Simulation summary

Q: What does LDA give for Al3AsSb2 (Imm2) (6 GPa)?
A: The computed band-gap energy is 0.87 eV.

Q: What does PBEsol+SOC give for rock-salt GaN (Fm-3m) (-1% uniaxial strain along [001])?
A: The computed band-gap energy is 0.47 eV.
In experiments on unstrained GaN (wurtzite, P63mc), the band gap is 3.42 eV.

Task: estimate the r2SCAN result for TaWN2 (Pmc2_1).
Answer: computed band-gap energy 0.00 eV

Q: What does HSE06+D3 give for BiSBr (P21/m)?
A: The computed band-gap energy is 2.17 eV.
When BiSBr (SbSI type, Pnma) is measured, the band gap is 1.88 eV.